{"compound": "unsupported 6-cation-layer Hf0.5Zr0.5O2 (110) slab cleaved from the tetragonal P42/nmc phase", "system": "indexed on a 3.6 × 3.6 × 5.2 Å cell, Hf and Zr in alternate planes, at +3% biaxial strain, bare, held to its symmetry", "method": "one-shot HSE06 on r²SCAN+rVV10 orbitals and geometries", "remark": "not checked against measurements; keeps its phase only while its symmetry is held; the k-mesh can miss a band edge", "mean IE of the two faces [eV]": 7.80, "depth of the conduction band minimum below the vacuum level, averaged over both faces [eV]": 3.06, "calculated VBM–CBM gap (counting any surface states) [eV]": 4.74}
{"compound": "Pca2_1 HfO2 (101) slab in vacuum (4 cation layers)", "system": "P ∥ c, 1×2 cell, 1 O²⁻ moved (P− face → P+ face) per 73 Å²", "method": "r²SCAN+rVV10", "remark": "not checked against measurements; it may have no barrier to the lower form; only metastable; the k-mesh can miss a band edge", "ionisation energy of the positively polarised face [eV]": 6.17, "ionization energy (IE) at the face with negative polarization charge [eV]": 6.19, "Eea (positively polarised face) [eV]": 2.85, "electron affinity χ of the negatively poled surface [eV]": 2.87, "calculated VBM–CBM gap (counting any surface states) [eV]": 3.32}
{"compound": "a free-standing (100) film of 6 cation layers cut from monoclinic (P21/c) ZrO2", "system": "with 1 HCl taken up on each face per 28 Å² cell", "method": "HSE06 on r²SCAN+rVV10 geometries", "remark": "not checked against measurements; sensitive to the arrangement of H; the k-mesh can miss a band edge", "mean IE of the two faces [eV]": 9.00, "depth of the conduction band minimum below the vacuum level, averaged over both faces [eV]": 4.14, "calculated VBM–CBM gap (counting any surface states) [eV]": 4.86}